r²SCAN predicts that BaLaPd4 (F-43m) has a barium 5p occupation number per atom of 5.8, an occupied Ba 5p band centre relative to EF of -13.84 eV, a lanthanum 5d occupation number per atom of 2.3, an occupied La 5d band centre relative to EF of -2.86 eV, a lanthanum 4f occupation number per atom of 0.2 and an occupied La 4f band centre relative to EF of -2.45 eV.
r2SCAN+rVV10 predicts that C11H12N2O3S (P-1) has a carbon 2p occupation number per atom of 2.6, a centre of gravity of the occupied C 2p states with respect to the top of the valence band of -5.79 eV, a hydrogen 1s occupation number per atom of 0.6, a centre of gravity of the occupied H 1s states with respect to the top of the valence band of -6.24 eV, an oxygen 2p occupation number per atom of 4.3 and a centre of gravity of the occupied O 2p states with respect to the top of the valence band of -4.66 eV.